Calculated properties

According to GGA-PBEsol, TiCuIn (space group P63/mmc) has an E_form of -0.13 eV per atom.